crystal  space group  system  method  remark  electron affinity [eV]
ScInN$_2$  No. 123  (110) facet, d$_{slab}$ = 11.5 Å  HSE  doubtful: the step to a band edge, which was taken from another method's bands, may not hold here  3.43
In$_2$AlAs$_3$  No. 119  (100) facet, d$_{slab}$ = 4.2 Å  HSE06@PBE  -  3.38
Hg3AsSe3SI  P63mc  sheet, 2 layers  PBEsol+D3(BJ)  doubtful  3.83
Y$_2$ScInN$_4$  No. 139  (100) facet, d$_{slab}$ = 7.2 Å  LDA  -  3.43